* AgBSe2 (Cc), at 2 GPa: HSE06 hybrid DFT (remark: without LO-TO splitting) ω<sub>max</sub>(Γ) 835 cm-1
* Sr2MnPbTe4 (P2/m), on the lattice of Sr2CaPbTe4: optB88-vdW net magnetic moment μ 0.62 Bohr magnetons per atom